DFT results

At the DFT-PBEsol level, LiMgP (R-3m) shows an elastic-constant Debye temperature TD of 564.7 K.

At the DFT-PBEsol level, AgAlSe2O8 (C2/m, No. 12) shows an elastic-constant Debye temperature TD of 323.7 K.

According to HSE06+D3(BJ), Sc2OS2 (Cmc21) has an elastic-constant Debye temperature TD of 521.9 K.

At the DFT-PBEsol level, InB3P4 (P-4m2, No. 115) shows an elastic-constant Debye temperature TD of 621.2 K.

According to DFT-PBEsol, RaMgBiH (P3m1) has an elastic-constant Debye temperature TD of 195.2 K.

According to DFT-PBEsol, Cd4S2SeTe (I-4, No. 82) has an elastic-constant Debye temperature TD of 190.6 K.

At the DFT-PBEsol level, Ba2Ca2As2O (I4/mmm, No. 139) shows an elastic-constant Debye temperature TD of 292.8 K.

According to DFT-PBEsol, IrAgCu2 (P4/mmm) has an elastic-constant Debye temperature TD of 306.5 K.